Simulation summary

At the LDA level, Hf$_2$Co$_2$Ag [No. 127] shows a formation energy of -0.4 eV/atom.

According to SOGGA, Pb$_2$Lu$_2$O$_5$ [No. 123] has a formation energy of -2.2 eV/atom.

According to LDA, C$_4$H$_4$I$_2$HgN$_2$ [No. 15] (remark: doubtful: it relaxed to a cell whose proportions differ from the given one's by over 8%) has a formation energy of -0.2 eV/atom.

At the optB88-vdW level, Na$_2$Hg$_2$CaBi$_2$ [No. 166] shows a formation energy of -0.4 eV/atom.

According to mBEEF, Be$_4$ZnTe$_5$ [No. 119] (remark: doubtful: it includes the strain energy of another functional's geometry) has a formation energy of -0.5 eV/atom.

At the TM level, Co$_7$Rh [No. 139] (remark: doubtful: it includes the strain energy of another functional's geometry) shows a formation energy of 0.1 eV/atom.

According to LDA, SrAgIn [No. 189] (remark: doubtful: it includes the strain energy of another functional's geometry) has a formation energy of -0.4 eV/atom.

At the PBEsol level, Na$_2$YScTe$_4$ [No. 10] shows a formation energy of -1.2 eV/atom.

According to SevenNet-0 (machine-learned potential), B$_2$CSe [No. 122] has a formation energy of 0.2 eV/atom.

According to PET-OMat-S (machine-learned potential), Cd$_3$BeSeTe$_3$ [No. 156] has a formation energy of -0.4 eV/atom.

According to r2SCAN+D3(BJ), SrBi2S4 [R-3m] has a formation energy of -1.0 eV/atom.

According to PET-OMat-S (machine-learned potential), Nb$_2$WRu$_4$Co [No. 12] has a formation energy of 0.0 eV/atom.